ZrSiO₄ in I4₁/amd, complex of an aluminum atom occupying a silicon lattice site and the oxygen vacancy, charge +1, atom: Zr with 7 O at 2.02 to 2.28 Å, 2.3 Å from the defect
functional: HSE06 ΔSCF on r2SCAN geometries
remark: such values missed their lab check, which had only other elements
Zr 3d core-level shift relative to the perfect crystal: 0.53 eV

bare GaN(10-10), ordered monolayer of the carboxylic acid C7HF5O2 (R-COOH → RCOO* + H*, R = pentafluorophenyl, H* on a surface anion), 2.43 molecules per nm², 2 per cell
functional: optB88-vdW on rev-vdW-DF2 geometries
remark: not checked against measurements
SAM formation energy per molecule vs the unfunctionalized surface and gas-phase precursor (negative if exothermic): -4.07 eV

amorphous mixed oxide of indium, gallium and zinc in the atomic proportions 1:1:2, Zn atom (with a share of the trapped electrons; neighbours O at 1.96, 2.01 and 2.10 Å; nearest metal In at 2.75 Å; 1.94 Å from the defect) at an O vacancy with one H 4.3 Å away (charge -1; as H on metal; the missing O was bonded to 2 In and 2 Zn; the metals nearest to the vacant site are In at 1.7 Å, Zn at 1.9 Å, Zn at 2.0 Å, Zn at 2.6 Å and Zn at 3.3 Å)
functional: DFT-r2SCAN
remark: such values missed their lab check; a learned potential made the glass; it may ionize in a larger cell; metals trap two of the electrons, and in HSE06 such forms are almost never as stable as charge +1; includes a lasting rearrangement of the glass
C_Q(⁶⁷Zn): 13.1 MHz
electric field gradient asymmetry parameter: 0.80

amorphous mixed oxide of indium, gallium and zinc in the atomic proportions 1:4:1, Ga atom (bonded to 4 O; 3.28 Å from the defect) at an O vacancy (charge 0; the missing O was bonded to 1 In, 1 Ga and 1 Zn; nearest metals Ga at 1.5 Å, In at 1.8 Å, Zn at 2.5 Å, Ga at 3.3 Å and Ga at 3.5 Å)
functional: LAK on r2SCAN geometries
remark: such values missed their lab check; a learned potential made the glass
⁷¹Ga NMR quadrupolar coupling parameter C_Q: -19.6 MHz

amorphous mixed oxide of indium, gallium and zinc in the atomic proportions 3:1:1, O atom (bonded to 3 In and 1 Zn; 2.81 Å from the defect) at an O vacancy (charge 0; the missing O was bonded to 2 In, 1 Ga and 1 Zn; nearest metals Ga at 1.4 Å, In at 2.0 Å, In at 2.2 Å, Zn at 2.6 Å and Ga at 3.2 Å)
functional: LAK on r2SCAN geometries
remark: such values missed their lab check; a learned potential made the glass; it may ionize in a larger cell
¹⁷O quadrupole coupling C_Q (eQV_zz/h): -2.22 MHz

step RhCl(CO)₂* + Si* → Rh(CO)₂* + SiCl* on Rh(211) with a preadsorbed Si coverage of 3.7 nm⁻², cell cross-section 1.07 nm^2
functional: optB88-vdW//rev-vdW-DF2
remark: the same calculation in rev-vdW-DF2 missed its lab check on clean surfaces' barriers; the clean surface's value is doubtful
coverage-induced shift of the transition-state energy from its clean-surface value, both relative to the gas phase: -0.28 eV

one cobalt atom on an unsupported 1H-MoSe₂ monolayer with two neighbouring columns of selenium removed
functional: HSE06+rVV10 on r2SCAN+rVV10 geometries
remark: the same calculation in r2SCAN+rVV10 missed its lab check; the path didn't fully converge
penetration transition-state energy vs. free atom: -2.74 eV
saddle-point energy for permeation through the sheet, relative to an adatom on the pristine sheet: -1.62 eV

elementary step SiH₃CH₃* → SiH₂CH₃* + H* on the F-precovered (7.6 per nm²) Si-terminated PtSi(011) surface, axes b < a < c, cell cross-section 1.58 nm^2
functional: r2SCAN+rVV10//rev-vdW-DF2
remark: the same calculation in rev-vdW-DF2 missed its lab check on clean surfaces' barriers; the layer has a lower arrangement that the search missed; the saddle has no imaginary mode on a rigid slab; the surface itself rearranges; counts from the reactant's rearranged layer; the top may be too high, as its layer is in a higher form than the reactant's; may include a further rebuilding of the surface; it binds differently on the clean surface
coverage-induced shift of the transition-state energy from its clean-surface value, both relative to the gas phase: 0.21 eV

interstitial Hf impurity in hydrogenated silicon nitride dielectric (amorphous SiN:H, [H] = 20 at.%), in the +1 charge state, mean over the most stable site of each cell
functional: DFT-r2SCAN
remark: this method missed its lab check; the glass is a bond-switching model; charge or spin leaves the guest in some cells
nearest-neighbour distance from Hf: 1.91 angstrom

W dissolved interstitially in a-SiCN:H with 21% H, defect charge +3, E_F at mid-gap, mean over cells (lowest-energy site in each)
functional: HSE06 on r2SCAN geometries
remark: not checked against measurements; the glass is a bond-switching model; the guest binds to a flaw of the glass in some cells; the glass settled further in some cells
solution energy relative to a free tungsten atom: -3.18 eV

Σ7(321)[1̄11] symmetric tilt GB of CsCl-type RuAl with W replacing Ru, segregant areal density 3.0 nm^-2
functional: r2SCAN + Landauer transport
remark: this method missed its lab check on pure metals' clean boundaries; the solute changed the boundary's structure; may not be converged
segregation-induced change in GB specific resistance: 0.48 fΩ m²
area-normalized resistance: 1.60 fΩ m²
average electron reflection coefficient: 68.6 %
area-normalized Landauer conductance: 0.4296 ×10¹⁵ S/m²

reaction Al(N(CH3)2)(Cp)* → Al(N(CH3)2)* + (Cp)* on Al/Cu-terminated η2-CuAl(001) (axes b < c < a)
functional: r2SCAN+rVV10//rev-vdW-DF2
remark: the same calculation in rev-vdW-DF2 missed its lab check
forward barrier E_a,fwd, referenced to the adsorbed reactant: 0.53 eV